Simulation summary

When Ti5CN4 [R-3m] is calculated with optB86b-vdW, the calculated density is 5.34 g/cm³, the decomposition energy (negative if stable) is 9 meV per atom and the electronic DOS g(E_F) is 0.40 per eV per atom.